First-principles data

formula  space group  theory  G-modulus [GPa]  elastic modulus (E) [GPa]
As2Se2S  P21  r²SCAN+rVV10  9  22
Zr2CoCuSn2  No. 115  r²SCAN  75  188
VOCl  I4/m  r²SCAN+U  36  91
Ba4HgSi  No. 11  PBEsol  9  23
Zn3MoO4  No. 115  r²SCAN+U  36  101
CaHfZrN3  No. 12  PBEsol  160  383
CsCu3Se3  Pm-3n  r²SCAN  19  51
Cd2Zn3InGa4As5S5  Pm  r²SCAN  34  87
K7Ba5Cu7O12  No. 8  r²SCAN+U  21  56
AcVO3  No. 221  r²SCAN  104  264
Zr2Ir2GeTe  No. 115  PBEsol  68  179
UWO6  No. 148  r²SCAN+U  47  96
MgIr2O6  No. 150  r²SCAN  115  296
Mg4NiO5  No. 166  r²SCAN+U  129  312
WO3  No. 173  r²SCAN  49  111
RuAsTe  No. 14  r²SCAN+rVV10  91  222